Formula  Space group  Functional  Crystallographic density D_x [g/cm^3]  Decomposition energy ΔE_d (compound minus competing phases) [meV/atom]  Cohesive energy [eV per atom]  DOS at E_F [per eV per atom]
Sr3CuGa2  C2/c  r2SCAN  4.29  43  2.81  0.71